DFT results

We ran OFR2 on Ta2GaC [R3m] and found that its volume per atom is 14 Å3/atom.
We ran GGA-PBEsol on ordered Mg$_{0.6}$Zn$_{0.4}$Se [I$\bar{4}$m2, No. 119] and found that its θ$_{D}$ from elastic constants is 246.7 K.
We ran GGA-PBEsol on NiAuAg$_{2}$ [R3m, No. 160] and found that its volume per atom is 15 Å3/atom.
When CrIr$_{3}$ [Pm$\bar{3}$m, No. 221] (+0.75% isotropic strain within the (110) plane) is calculated with r²SCAN, the lowest q = 0 optical phonon frequency ν$_{opt}$ (minus sign if imaginary) is 122.8 cm⁻¹.
When MgPdAu$_{6}$ [I4/mmm, No. 139] is calculated with GGA-PBEsol, the B$_{0}$ is 158 GPa.
When CaFeOS [P2$_{1}$, No. 4] (+2.4% isotropic strain within the (100) plane) is calculated with GGA-PBEsol, the highest Γ-point phonon frequency of the simulation cell is 554.7 cm⁻¹, the largest on-site spin moment is 2.816 μB, the total energy per atom referenced to zero strain is 7.934 meV per atom and the direction-averaged in-plane stress σ$_{ip}$ (positive for tension) is 3.127 GPa.
When Co$_{2}$NiSn$_{4}$ [R$\bar{3}$m, No. 166] is calculated with r2SCAN+rVV10, the formation energy per atom is 0.0 eV/atom.
We ran MACE-MPA-0+D3(BJ) (machine-learned potential) on Hg6ZnS2Se5 [R3m] and found that its formation energy per atom is -0.3 eV/atom.